Calculated properties

When YGaH6 (space group No. 166) (+1% (0001) biaxial strain) is calculated with LDA, the calculated band-gap energy is 0.0 eV.